Relaxed structures from a DFT study of these cases:
- an S vacancy with added F near the interface of amorphous Al2O3 on monolayer MoS2
- an S vacancy near the interface of amorphous Al2O3 on monolayer MoS2

They can include metastable forms and reference structures, such as a clean host or a free molecule. Learned potentials proposed many of the starting structures, and made any amorphous part.

A periodic cell (Al60FH8Mo16O94S32, charge -1), relaxed in r2SCAN+rVV10:
211
Lattice="12.6898 0 0 0 10.9897 0 0 0 19.6064" pbc="T T T"
S 0.501 1.546 1.635
S 3.704 1.531 1.573
S 6.869 1.53 1.582
S 10.032 1.532 1.58
S 2.11 4.283 1.587
S 5.287 4.271 1.576
S 8.449 4.277 1.579
S 11.627 4.279 1.565
S 0.526 7.028 1.551
S 3.709 7.017 1.56
S 6.868 7.023 1.578
S 10.022 7.033 1.568
S 2.122 9.77 1.571
S 5.293 9.771 1.569
S 8.446 9.774 1.58
S 11.597 9.773 1.58
Mo 2.116 0.619 3.128
Mo 5.284 0.608 3.136
Mo 8.45 0.613 3.141
Mo 11.614 0.611 3.141
Mo 3.7 3.361 3.136
Mo 6.869 3.359 3.144
Mo 10.042 3.372 3.134
Mo 2.114 6.119 3.121
Mo 5.284 6.102 3.131
Mo 8.451 6.107 3.136
Mo 11.624 6.121 3.106
Mo 3.713 8.846 3.117
Mo 0.511 8.854 3.112
Mo 6.866 8.856 3.139
Mo 10.03 8.858 3.139
Mo 0.52 3.385 3.154
S 2.11 9.747 4.644
S 0.52 1.536 4.698
S 3.698 1.523 4.688
S 6.864 1.525 4.705
S 10.041 1.539 4.689
S 2.118 4.298 4.696
S 5.281 4.274 4.699
S 8.457 4.278 4.704
S 11.622 4.319 4.672
S 0.519 7.028 4.673
S 3.701 7.024 4.687
S 6.862 7.02 4.695
S 10.042 7.024 4.684
S 5.277 9.766 4.697
S 8.448 9.77 4.706
S 11.627 9.766 4.691
H 1.954 10.799 6.587
O 11.29 3.348 7.298
H 8.018 7.99 7.307
H 9.037 0.478 7.426
H 3.271 2.212 7.393
O 2.309 2.479 7.5
O 2.097 10.793 7.541
O 4.974 2.135 7.68
O 11.483 6.395 7.694
O 0.484 8.695 7.72
O 10.416 9.12 7.718
O 6.305 10.165 7.732
O 9.346 1.317 7.794
O 8.354 7.196 7.755
O 12.29 0.558 7.867
O 6.646 4.757 7.917
Al 11.073 1.836 8.021
O 3.821 4.82 8.049
O 0.922 5.122 8.034
F 3.943 9.206 8.046
O 2.421 7.274 8.146
Al 11.873 4.695 8.161
Al 0.586 6.923 8.233
Al 10.136 7.489 8.192
Al 2.186 9.067 8.211
Al 11.895 9.809 8.242
Al 5.3 3.747 8.303
Al 5.751 0.7 8.366
Al 1.304 1.217 8.414
Al 2.211 4.002 8.477
O 5.531 7.288 8.539
Al 7.012 6.27 8.612
Al 3.911 6.494 8.679
Al 5.588 9.128 9.012
O 0.586 2.661 9.34
O 7.003 1.454 9.351
Al 8.793 1.587 9.553
O 10.699 1.958 9.781
O 4.893 10.925 9.765
O 2.292 0.906 9.896
O 11.537 4.638 9.906
O 10.066 7.117 9.888
O 0.106 7.191 9.959
O 1.986 9.373 9.971
O 11.986 9.907 10.041
O 2.774 3.709 10.139
O 5.373 3.659 10.136
O 9.337 0.053 10.263
O 7.528 6.246 10.325
O 6.879 9.211 10.328
O 3.675 6.211 10.453
Al 3.309 10.536 10.459
O 8.274 2.886 10.697
Al 11.881 3.021 10.723
Al 11.454 6.232 10.729
O 4.439 8.735 10.691
Al 1.823 2.384 10.761
Al 6.499 2.432 10.79
Al 0.475 8.716 10.85
Al 11.084 0.238 10.856
Al 4.018 4.558 11.103
Al 8.187 10.072 11.107
Al 8.906 7.148 11.3
O 12.454 1.229 11.449
Al 3.374 7.61 11.522
Al 5.662 9.921 11.597
Al 6.794 5.724 11.817
O 9.205 8.825 11.823
O 0.617 3.336 11.867
O 7.046 0.18 11.985
O 10.159 6.123 12.076
O 1.707 7.942 12.066
Al 8.938 3.297 12.237
O 10.685 3.455 12.16
O 3.966 10.581 12.159
O 5.278 5.071 12.338
O 12.525 5.743 12.292
O 12.021 8.442 12.342
O 2.557 1.808 12.36
O 5.957 2.413 12.505
O 2.862 4.508 12.635
O 10.582 10.838 12.577
O 7.673 4.424 12.72
O 7.732 6.886 12.766
Al 0.674 1.704 12.938
Al 10.523 9.127 13.048
Al 1.01 4.539 13.133
Al 10.972 4.949 13.131
O 6.166 9.068 13.11
O 8.793 1.873 13.229
Al 0.443 7.222 13.155
O 3.985 7.259 13.202
Al 3.095 0.135 13.545
Al 7.049 1.291 13.541
O 1.321 0.134 13.712
Al 10.297 1.123 13.727
Al 3.131 2.878 13.722
Al 6.043 3.903 13.727
Al 3.433 5.721 13.953
Al 8.099 5.785 14.105
O 1.567 6 14.147
Al 4.84 8.536 14.081
O 11.964 1.647 14.153
O 1.422 3.018 14.263
O 9.607 4.79 14.312
O 12.168 4.46 14.397
O 4.293 4.02 14.538
O 9.45 8.678 14.483
O 3.75 1.408 14.601
O 12.077 7.23 14.704
Al 7.436 9.209 14.705
O 3.595 9.702 14.692
O 6.796 2.653 14.797
O 6.545 5.329 14.809
O 6.923 10.968 14.764
O 11.67 9.842 14.956
Al 0.234 0.053 15.077
O 9.751 0.521 15.245
O 5.956 8.353 15.431
Al 12.559 2.923 15.455
Al 12.681 5.728 15.734
O 3.719 6.104 15.697
O 8.446 6.61 15.727
Al 10.08 7.229 15.793
Al 12.51 8.474 16.002
Al 10.008 9.885 16.032
Al 9.853 4.423 16.064
O 1.143 9.7 16.13
O 0.489 1.361 16.288
Al 4.081 1.514 16.333
O 10.769 2.909 16.296
Al 2.888 9.669 16.302
Al 4.271 4.523 16.392
O 10.943 5.761 16.431
O 8.213 9.681 16.398
Al 7.049 0.093 16.608
Al 6.951 2.822 16.568
O 0.603 4.215 16.599
Al 7.03 5.574 16.578
Al 9.817 1.478 16.712
O 0.938 7.072 16.673
O 3.295 3.036 16.765
O 8.27 4.192 16.787
O 10.87 8.436 16.803
O 5.712 1.38 16.871
O 5.831 4.169 17.035
Al 2.663 6.758 16.976
O 3.025 0.27 17.129
O 8.119 1.517 17.135
Al 5.534 8.183 17.12
O 3.615 8.301 17.192
O 10.526 0.075 17.524
Al 1.966 3.845 17.608
O 6.26 6.748 17.631
Al 1.394 0.826 17.672
O 5.937 9.874 17.663
O 2.901 5.283 17.904
H 11.305 10.919 18.087
H 5.337 10.35 18.246
O 1.561 2.398 18.588
O 0.406 10.843 18.694
H 0.653 9.987 19.044
H 1.051 2.379 19.418

A periodic cell (Al60FH8Mo16O94S32, charge -3), relaxed in r2SCAN+rVV10:
211
Lattice="12.6898 0 0 0 10.9897 0 0 0 19.6064" pbc="T T T"
S 6.454 2.125 1.444
S 9.616 2.11 1.432
S 1.676 4.838 1.425
S 11.196 4.841 1.408
S 8.011 4.864 1.425
S 0.018 7.622 1.38
S 9.568 7.638 1.398
S 4.924 10.414 1.399
S 8.01 10.361 1.446
S 11.156 10.377 1.422
S 0.084 2.111 1.494
S 3.315 2.139 1.489
S 4.859 4.927 1.538
S 6.368 7.606 1.529
S 1.737 10.3 1.537
S 3.312 7.588 1.579
Mo 1.524 6.673 2.939
Mo 11.146 6.689 2.945
Mo 1.697 1.218 3.007
Mo 4.913 1.188 3.028
Mo 8.038 1.205 2.995
Mo 11.19 1.188 3.008
Mo 6.461 3.928 3.014
Mo 0.101 3.952 3.009
Mo 9.616 3.951 2.974
Mo 8.039 6.71 2.972
Mo 12.678 9.419 2.981
Mo 3.466 9.529 3.003
Mo 6.438 9.486 3.043
Mo 9.605 9.465 2.993
Mo 3.283 3.964 3.054
Mo 4.899 6.669 3.224
F 2.523 7.983 4.093
S 9.617 2.135 4.542
S 8.055 4.873 4.541
S 11.183 4.878 4.524
S 9.605 7.617 4.529
S 12.662 7.586 4.52
S 1.691 10.361 4.485
S 0.104 2.116 4.564
S 3.293 2.099 4.562
S 6.482 2.108 4.584
S 4.91 4.766 4.63
S 1.676 4.916 4.571
S 6.57 7.63 4.617
S 8.049 10.381 4.576
S 11.176 10.363 4.575
S 4.913 10.369 4.67
S 4.088 7.307 5.794
H 2.11 10.597 6.594
H 8.519 6.871 6.787
H 9.034 1.537 6.92
H 3.275 2.215 7.34
O 11.526 3.386 7.315
O 2.329 2.554 7.44
O 2.362 10.815 7.512
O 8.695 6.752 7.734
O 10.693 8.995 7.741
O 12.42 0.519 7.84
O 9.492 1.429 7.759
O 4.848 1.95 7.845
O 11.814 6.411 7.773
Al 4.241 6.471 7.828
O 0.88 8.763 7.944
O 6.835 4.445 8
O 4.088 4.71 7.989
Al 11.251 1.88 8.064
O 1.232 5.213 8.114
Al 12.174 4.706 8.191
Al 10.397 7.383 8.228
Al 1.394 1.224 8.285
Al 12.134 9.75 8.269
Al 5.434 3.52 8.416
Al 2.491 4.059 8.423
Al 0.947 7.006 8.377
O 2.874 7.455 8.434
O 5.82 7.049 8.541
Al 2.645 9.266 8.496
O 4.637 9.783 8.507
Al 7.28 5.965 8.617
Al 5.304 0.498 8.711
O 6.978 0.958 9.152
O 0.544 2.584 9.31
Al 8.726 1.306 9.407
Al 5.579 8.559 9.426
O 2.398 0.995 9.731
O 10.761 1.808 9.803
O 11.712 4.603 9.923
O 10.235 7.029 9.932
O 2.853 3.671 10.091
O 0.35 7.17 10.07
O 12.148 9.819 10.076
O 5.459 3.373 10.229
O 9.424 10.844 10.179
O 7.705 6.043 10.343
O 6.957 9.207 10.28
O 2.261 9.555 10.284
O 4.959 0.521 10.505
Al 1.819 2.401 10.64
O 8.141 2.435 10.674
Al 11.923 2.927 10.693
O 3.814 6.047 10.653
Al 11.163 0.128 10.812
Al 11.661 6.187 10.774
Al 6.318 1.843 10.867
Al 3.253 0.049 10.962
O 4.739 8.487 10.96
Al 0.69 8.714 10.953
Al 4.142 4.421 11.12
Al 8.301 9.935 11.117
Al 9.049 6.956 11.331
O 12.543 1.069 11.445
Al 3.516 7.415 11.634
O 0.687 3.189 11.847
Al 6.92 5.46 11.816
O 9.255 8.652 11.84
Al 5.741 9.798 11.804
O 7.164 0.015 12.053
O 2.66 1.55 12.145
Al 8.96 2.989 12.098
O 10.698 3.323 12.07
O 10.344 6.037 12.13
O 1.866 7.858 12.201
O 12.687 5.591 12.311
O 5.419 4.836 12.426
O 12.149 8.305 12.38
O 4.053 10.296 12.443
O 10.648 10.658 12.541
O 5.979 2.153 12.653
O 3.009 4.21 12.667
O 7.821 4.176 12.702
O 7.851 6.643 12.763
Al 0.802 1.486 12.886
Al 10.611 8.946 13.03
Al 1.15 4.335 13.132
Al 11.073 4.753 13.11
O 8.912 1.672 13.237
Al 0.585 7.061 13.18
O 6.334 8.872 13.241
O 4.12 7.037 13.333
Al 7.181 1.11 13.646
Al 10.409 0.914 13.734
Al 3.298 2.587 13.662
O 1.466 10.897 13.7
Al 6.159 3.677 13.77
Al 3.212 10.68 13.869
Al 3.595 5.452 13.994
O 12.086 1.424 14.122
Al 8.235 5.563 14.114
O 1.564 2.727 14.174
O 1.715 5.747 14.18
Al 5.026 8.245 14.213
O 9.756 4.618 14.333
O 12.305 4.224 14.351
O 9.572 8.496 14.494
O 4.407 3.744 14.595
O 3.808 1.14 14.667
O 12.247 7.037 14.726
O 6.691 5.107 14.833
Al 7.591 9.011 14.789
O 7.051 10.771 14.843
O 6.972 2.468 14.862
O 3.787 9.381 14.941
O 11.793 9.649 14.998
Al 0.371 10.818 15.071
O 9.858 0.319 15.249
Al 0.005 2.693 15.415
O 6.143 8.124 15.555
Al 0.17 5.513 15.703
O 3.873 5.86 15.745
O 8.588 6.407 15.739
Al 10.229 7.007 15.804
Al 12.656 8.259 16.049
Al 10.001 4.216 16.073
O 1.31 9.456 16.082
Al 10.154 9.687 16.064
O 0.638 1.143 16.249
O 10.906 2.691 16.281
Al 4.186 1.267 16.41
O 11.114 5.542 16.421
O 0.767 3.982 16.538
Al 4.382 4.271 16.461
Al 3.01 9.393 16.521
O 8.364 9.485 16.454
Al 7.087 2.613 16.628
Al 7.176 5.356 16.608
Al 9.939 1.272 16.724
O 1.099 6.842 16.698
Al 7.176 10.869 16.689
O 3.412 2.779 16.836
O 8.423 3.985 16.814
O 11.003 8.215 16.815
O 5.832 1.163 16.904
Al 2.814 6.505 17.034
O 5.966 3.953 17.068
O 3.111 0.045 17.226
O 8.248 1.308 17.185
Al 5.702 7.947 17.248
O 3.769 8.021 17.345
O 10.646 10.859 17.52
Al 2.066 3.606 17.635
Al 1.458 0.626 17.696
O 6.443 6.505 17.702
O 6.077 9.651 17.755
O 3.046 5.012 17.92
H 11.458 10.701 18.052
H 5.638 10.058 18.516
O 0.389 10.519 18.476
O 1.556 2.19 18.584
H 0.958 2.237 19.372
H 0.584 10.184 19.36

A periodic cell (Al60FH8Mo16O94S32, charge -1), relaxed in r2SCAN+rVV10:
211
Lattice="12.6898 0 0 0 10.9897 0 0 0 19.6064" pbc="T T T"
S 3.216 1.522 1.447
S 6.363 1.524 1.405
S 9.55 1.522 1.393
S 1.612 4.292 1.446
S 4.776 4.268 1.401
S 7.947 4.274 1.373
S 11.146 4.261 1.369
S 0.042 7.039 1.368
S 3.207 7.037 1.41
S 6.363 7.037 1.389
S 9.527 7.043 1.357
S 4.786 9.773 1.43
S 7.952 9.777 1.392
S 11.133 9.783 1.398
S 0.033 1.547 1.469
S 1.653 9.759 1.475
Mo 9.545 3.372 2.93
Mo 4.794 6.105 2.949
Mo 7.954 6.11 2.926
Mo 11.121 6.113 2.892
Mo 9.545 8.866 2.942
Mo 1.626 0.619 3.001
Mo 4.798 0.613 2.992
Mo 7.958 0.614 2.952
Mo 11.13 0.613 2.971
Mo 0.021 3.384 2.995
Mo 3.203 3.366 2.987
Mo 6.374 3.362 2.953
Mo 1.611 6.128 2.965
Mo 0.013 8.848 2.961
Mo 3.225 8.838 3.003
Mo 6.382 8.856 2.966
S 0.021 1.544 4.548
S 3.216 1.535 4.548
S 6.392 1.539 4.527
S 9.54 1.549 4.498
S 1.61 4.311 4.546
S 4.801 4.282 4.526
S 7.966 4.287 4.494
S 11.104 4.319 4.49
S 3.227 6.996 4.524
S 6.385 7.014 4.511
S 9.549 7.022 4.472
S 12.66 7.007 4.474
S 1.602 9.745 4.536
S 7.972 9.774 4.515
S 11.123 9.768 4.52
S 4.811 9.766 4.552
F 1.459 7.145 6.46
H 1.952 10.654 6.669
H 8.547 6.917 6.769
H 9.048 1.661 6.945
H 3.312 2.371 7.342
O 11.574 3.534 7.299
O 2.356 2.703 7.407
O 2.379 10.985 7.473
O 11.733 6.539 7.708
O 8.664 6.936 7.73
O 10.692 9.166 7.715
O 12.431 0.693 7.847
O 9.513 1.624 7.785
O 4.862 2.134 7.814
O 6.812 4.638 8.009
O 0.882 9.035 8.045
Al 11.278 2.055 8.084
O 4.046 4.9 8.095
Al 0.923 7.191 8.122
Al 12.156 4.879 8.199
O 1.197 5.34 8.234
Al 10.384 7.556 8.218
Al 1.415 1.386 8.281
Al 12.103 9.938 8.309
Al 5.425 3.694 8.422
Al 2.425 4.167 8.454
O 2.962 7.729 8.487
O 4.704 10.018 8.464
Al 7.275 6.15 8.634
O 5.789 7.223 8.617
Al 2.612 9.475 8.553
Al 5.327 0.71 8.727
Al 4.131 6.512 8.807
O 6.995 1.175 9.167
O 0.588 2.754 9.304
Al 8.749 1.507 9.432
Al 5.629 8.817 9.391
O 2.46 1.176 9.711
O 10.793 1.993 9.821
O 11.671 4.759 9.92
O 10.232 7.228 9.922
O 0.332 7.34 9.963
O 2.855 3.843 10.137
O 12.115 9.997 10.098
O 9.442 0.055 10.195
O 5.455 3.504 10.228
O 7.728 6.234 10.348
O 6.987 9.418 10.29
O 2.267 9.762 10.335
O 4.992 0.661 10.534
O 3.913 6.214 10.568
Al 1.823 2.547 10.651
O 8.166 2.638 10.695
Al 11.939 3.12 10.704
Al 11.675 6.367 10.726
Al 11.184 0.324 10.834
Al 6.364 2.002 10.886
O 4.755 8.658 10.922
Al 0.679 8.852 10.885
Al 3.267 0.227 10.983
Al 8.334 10.132 11.142
Al 4.18 4.523 11.152
Al 9.082 7.162 11.335
O 12.606 1.238 11.435
Al 3.546 7.61 11.644
Al 6.975 5.656 11.823
Al 5.756 10.013 11.781
O 0.707 3.364 11.852
O 9.287 8.852 11.861
O 7.184 0.23 12.051
Al 8.988 3.179 12.12
O 10.725 3.49 12.097
O 10.365 6.217 12.108
O 1.88 7.945 12.134
O 2.699 1.732 12.152
O 0.009 5.763 12.289
O 5.461 5.027 12.371
O 12.182 8.494 12.365
O 4.061 10.449 12.463
O 10.672 10.867 12.553
O 5.991 2.344 12.66
O 3.026 4.444 12.671
O 7.844 4.366 12.73
O 7.881 6.84 12.778
Al 0.818 1.668 12.898
Al 10.657 9.153 13.049
Al 1.148 4.521 13.126
Al 11.09 4.95 13.102
Al 0.574 7.237 13.154
O 6.346 9.071 13.213
O 8.923 1.868 13.264
O 4.133 7.197 13.343
Al 3.318 2.767 13.65
O 1.491 0.103 13.724
Al 10.426 1.116 13.747
Al 7.196 1.299 13.657
Al 6.211 3.87 13.738
Al 3.233 10.881 13.887
Al 3.529 5.658 14.05
O 12.11 1.611 14.13
Al 8.252 5.765 14.134
O 1.595 2.925 14.169
O 1.696 5.946 14.188
Al 5.039 8.459 14.186
O 12.318 4.41 14.347
O 9.781 4.834 14.341
O 4.455 3.927 14.541
O 9.582 8.697 14.501
O 3.82 1.344 14.697
O 12.22 7.215 14.706
Al 7.614 9.192 14.783
O 7.06 10.954 14.842
O 6.983 2.663 14.871
O 6.695 5.3 14.851
O 3.786 9.56 14.947
O 11.815 9.825 14.96
Al 0.371 0.032 15.075
O 9.885 0.5 15.259
Al 0.031 2.894 15.418
O 6.149 8.291 15.526
Al 0.186 5.707 15.698
O 8.61 6.608 15.753
Al 10.268 7.186 15.787
O 3.781 5.927 15.854
Al 12.666 8.451 16.02
Al 10.043 4.402 16.073
O 1.298 9.682 16.144
Al 10.154 9.862 16.061
O 0.648 1.344 16.257
O 10.935 2.874 16.285
Al 4.537 4.382 16.307
Al 4.197 1.482 16.442
O 11.143 5.729 16.439
O 0.803 4.177 16.52
Al 3.011 9.574 16.524
O 8.365 9.67 16.462
Al 7.143 2.804 16.633
Al 7.233 5.56 16.624
Al 7.189 0.069 16.68
Al 9.969 1.454 16.729
O 1.094 7.067 16.666
O 8.469 4.177 16.82
O 11.022 8.408 16.806
O 5.85 1.363 16.921
O 3.474 3.052 16.88
O 6.034 4.143 17.099
Al 2.766 6.67 17.147
O 3.134 0.239 17.246
O 8.275 1.49 17.192
Al 5.703 8.128 17.217
O 3.77 8.195 17.35
O 10.662 0.047 17.534
Al 1.474 0.818 17.686
Al 2.083 3.865 17.665
O 6.466 6.706 17.706
O 6.071 9.838 17.727
H 11.467 10.884 18.069
O 2.766 5.331 18.234
H 5.525 10.282 18.386
O 1.59 2.392 18.579
O 0.406 10.802 18.58
H 0.672 10.089 19.166
H 0.966 2.42 19.324

A periodic cell (Al60FH8Mo16O94S32, charge -1), relaxed in r2SCAN+rVV10:
211
Lattice="12.6898 0 0 0 10.9897 0 0 0 19.6064" pbc="T T T"
S 3.606 1.601 1.527
S 6.772 1.604 1.522
S 9.944 1.606 1.528
S 5.187 4.346 1.521
S 2.012 4.354 1.539
S 8.356 4.352 1.519
S 11.538 4.353 1.516
S 0.434 7.106 1.505
S 3.611 7.095 1.512
S 6.772 7.099 1.523
S 9.935 7.11 1.515
S 2.031 9.841 1.532
S 5.19 9.843 1.519
S 8.356 9.848 1.521
S 11.508 9.849 1.537
S 0.404 1.617 1.593
Mo 2.018 0.688 3.085
Mo 5.19 0.682 3.081
Mo 8.355 0.687 3.079
Mo 11.52 0.683 3.1
Mo 3.605 3.434 3.087
Mo 6.773 3.436 3.083
Mo 9.948 3.449 3.078
Mo 0.424 3.456 3.11
Mo 2.02 6.19 3.071
Mo 5.187 6.175 3.077
Mo 8.359 6.182 3.076
Mo 11.533 6.193 3.058
Mo 0.422 8.932 3.071
Mo 3.611 8.92 3.079
Mo 6.774 8.933 3.08
Mo 9.938 8.935 3.089
S 3.606 1.593 4.638
S 6.772 1.602 4.644
S 9.939 1.617 4.632
S 5.188 4.348 4.645
S 2.024 4.369 4.65
S 8.361 4.354 4.642
S 11.523 4.391 4.626
S 0.429 7.101 4.627
S 3.604 7.09 4.634
S 6.772 7.099 4.637
S 9.95 7.099 4.631
S 2.01 9.833 4.614
S 5.187 9.842 4.64
S 8.353 9.849 4.649
S 11.532 9.838 4.649
S 0.429 1.607 4.659
H 8.2 7.091 6.812
H 2.886 0.002 6.936
F 3.524 8.868 6.934
H 8.873 1.47 7.016
O 11.394 3.343 7.265
H 3.284 2.231 7.435
O 2.302 2.488 7.494
O 2.206 10.816 7.593
O 11.516 6.378 7.713
O 8.444 6.9 7.729
O 0.525 8.667 7.698
O 10.457 9.061 7.718
O 9.41 1.437 7.809
O 4.841 2.05 7.783
O 12.335 0.542 7.875
Al 11.151 1.862 8.043
O 6.663 4.566 7.972
O 0.952 5.128 8.047
O 5.631 10.061 7.98
O 3.848 4.754 8.095
Al 2.244 9.025 8.074
Al 11.912 4.691 8.165
Al 10.164 7.446 8.204
Al 11.925 9.781 8.225
Al 0.615 6.918 8.287
Al 1.327 1.214 8.404
Al 5.28 3.631 8.414
O 2.439 7.226 8.383
Al 2.201 3.982 8.501
O 5.599 7.132 8.533
Al 5.574 0.668 8.584
Al 7.081 6.067 8.634
Al 3.932 6.406 8.724
Al 5.743 8.815 9.142
O 7.035 1.349 9.244
O 0.593 2.674 9.345
Al 8.789 1.548 9.526
O 10.732 1.932 9.797
O 2.285 0.937 9.91
O 11.539 4.634 9.909
O 10.04 7.115 9.907
O 2.047 9.391 9.9
O 0.075 7.205 9.976
O 12.027 9.911 10.029
O 9.378 0.021 10.233
O 5.37 3.502 10.231
O 2.763 3.74 10.171
O 4.944 0.397 10.294
O 7.536 6.21 10.347
O 6.946 9.248 10.361
O 3.835 6.206 10.515
O 4.475 8.823 10.471
Al 3.287 10.596 10.501
O 8.198 2.737 10.733
Al 11.891 3.02 10.738
Al 11.447 6.23 10.74
Al 11.119 0.24 10.845
Al 1.826 2.397 10.784
Al 0.524 8.731 10.819
Al 6.405 2.088 10.87
Al 4.065 4.507 11.143
Al 8.258 10.092 11.161
Al 8.915 7.154 11.343
O 12.487 1.225 11.464
Al 3.429 7.683 11.461
Al 5.663 10.082 11.572
Al 6.813 5.671 11.844
O 7.098 0.296 11.937
O 0.63 3.333 11.891
O 9.237 8.826 11.884
O 1.748 7.933 12.002
O 10.172 6.131 12.101
Al 8.923 3.248 12.203
O 10.673 3.455 12.155
O 3.815 10.311 12.227
O 12.537 5.737 12.291
O 2.59 1.773 12.373
O 5.299 5.044 12.405
O 12.078 8.473 12.357
O 5.928 2.369 12.619
O 10.584 10.858 12.574
O 7.71 4.402 12.744
O 2.903 4.47 12.651
O 7.723 6.876 12.78
Al 0.694 1.699 12.957
O 6.171 9.18 13.046
Al 1.047 4.545 13.144
Al 10.983 4.942 13.142
Al 0.488 7.221 13.125
O 4.044 7.307 13.14
Al 10.592 9.153 13.1
O 8.816 1.885 13.283
Al 3.074 0.098 13.584
Al 7.089 1.325 13.622
O 1.313 0.13 13.739
Al 10.318 1.129 13.746
Al 3.168 2.857 13.738
Al 6.061 3.878 13.773
Al 3.513 5.741 13.9
Al 4.865 8.608 14.026
Al 8.121 5.777 14.122
O 1.629 6.028 14.096
O 11.977 1.656 14.167
O 1.45 3.008 14.272
O 12.2 4.464 14.404
O 9.642 4.816 14.35
O 9.458 8.694 14.511
O 3.763 1.375 14.62
O 4.324 3.99 14.569
O 12.099 7.216 14.696
Al 7.503 9.21 14.743
O 3.61 9.701 14.746
O 6.575 5.316 14.831
O 6.975 10.966 14.787
O 6.852 2.666 14.864
O 11.68 9.826 14.92
Al 0.23 0.053 15.098
O 9.783 0.517 15.269
O 5.99 8.364 15.376
Al 12.582 2.926 15.463
Al 12.682 5.726 15.748
O 3.772 6.117 15.655
O 8.461 6.621 15.743
Al 10.098 7.224 15.808
Al 12.534 8.459 15.986
Al 9.871 4.426 16.096
O 1.14 9.703 16.147
Al 10.029 9.885 16.062
O 0.496 1.363 16.301
O 10.789 2.913 16.316
Al 2.888 9.669 16.337
Al 4.101 1.501 16.352
Al 4.288 4.525 16.396
O 8.24 9.685 16.441
O 10.964 5.765 16.463
Al 7.072 0.097 16.638
Al 6.975 2.831 16.628
O 0.623 4.218 16.605
Al 7.047 5.575 16.595
Al 9.842 1.479 16.735
O 0.968 7.064 16.654
O 3.317 3.021 16.778
O 8.294 4.205 16.836
O 10.904 8.436 16.803
O 5.733 1.379 16.897
Al 2.698 6.755 16.927
O 5.846 4.176 17.065
Al 5.543 8.183 17.069
O 3.032 0.268 17.161
O 8.146 1.516 17.175
O 3.632 8.294 17.19
O 10.561 0.072 17.538
Al 1.993 3.845 17.603
O 6.27 6.766 17.616
O 5.939 9.866 17.638
Al 1.405 0.841 17.688
O 2.951 5.279 17.852
H 11.346 10.921 18.097
H 5.336 10.326 18.233
O 1.569 2.414 18.596
O 0.394 10.86 18.691
H 0.643 10.01 19.055
H 1.016 2.411 19.399
